Simulation summary

CaYPt2 in Fm-3m, no. 225, Ir substituting for Pt (Ir_Pt), site fraction 1/16 by r2SCAN+SOC → electronic density of states near the Fermi level (within about 0.4 eV) 0.412 states/eV per atom
ZrIrAs in P31m, no. 157 by DFT (LDA) (remark: doubtful: the average over energy may be far from the value at the Fermi level itself, and can even change the other way) → electronic density of states near the Fermi level (within about 0.4 eV) 0.622 states/eV per atom